r2SCAN+rVV10 gives a freestanding (111)-oriented HfO2 thin film 6 cation layers thick, cut from the ferroelectric orthorhombic Pca2_1 phase (P ∥ c, OH⁻(ads) on the P+ face and H⁺(ads) on the P− face, 1 of each per 45 Å² cell) (remark: not checked against measurements; sensitive to the arrangement of H; the k-mesh can miss a band edge) an electron affinity (from the bulk band edge, polarization's positive face) of 2.08 eV and an electron affinity (from the bulk band edge, polarization's negative face) of 1.52 eV. r2SCAN+rVV10 gives an m-Hf0.5Zr0.5O2 (-101) slab in vacuum (P21/c, 8 cation layers) (alternating Hf/Zr layers, coverage of 5 H2O per 35 Å² surface cell on each side) (remark: not checked against measurements; some molecules are loosely bound and turn easily; sensitive to the arrangement of H; the k-mesh can miss a band edge) an electron affinity (from the bulk band edge, mean of both faces) of 1.73 eV.